First-principles data

[HSE06] m-hafnium dioxide, complex of a La-for-Hf substitution and a Si-for-Hf substitution, charge 0, spin 1/2, about C1 symmetry, nucleus: Hf with 7 O at 2.01 to 2.33 Å, 2.11 Å from the atom with the most spin (remark: a lower, rearranged state exists): integrated spin magnetization in the atom's Voronoi volume = -0.003 electrons, integrated d spin density inside the atomic PAW sphere = -0.003 electrons